First-principles data

Q: What does transition-state theory on HSE06-D3(BJ)//r²SCAN+rVV10 give for the reaction [C6H6N]* + LaCp3 → C5H5* + [C6H6N]La(C5H5)2 (LaCp3 = tris(cyclopentadienyl)lanthanum) at a full inhibitor layer of aniline (bound by aniline + OH* → C6H6N* + H2O; 4.2 per nm²) on OH-terminated amorphous HfO2 (6.7 OH nm⁻²) (at a gas pressure of 10 Pa, in a 1.19 nm² simulation cell) (remark: not checked against measurements; from a constrained structure, not a true saddle; one patch of a glass that a learned potential made; the constraint may raise the top; with estimated vibrations)?
A: The Arrhenius activation energy for reaction from the adsorbed state (250 °C) is 2.33 eV, the log10 of the rate constant from the adsorbed state in s⁻¹ at 250 °C is -10.9, the common logarithm of the rate coefficient for the reverse process (per second) at 250 °C is 2.2 and the log10 of the reactive sticking probability at 250 °C is -20.6.